When a Ga atom (bonded to 4 O; 3.63 Å from the defect) at interstitial H (charge -1; as a hydroxyl; nearest metals Zn at 2.5 Å, In at 2.5 Å, In at 2.7 Å, Zn at 2.7 Å and Zn at 2.8 Å) in amorphous InGaZnO4 (cooled at 270 K/ps) is calculated with HSE06 on r2SCAN geometries (remark: such values missed their lab check; a learned potential made the glass; the structure isn't a minimum in HSE06; it may ionize in a larger cell; metals trap two of the electrons, and in HSE06 such forms are almost never as stable as charge +1; includes a lasting rearrangement of the glass), the ⁷¹Ga quadrupole coupling C_Q (eQV_zz/h) is 16.8 MHz.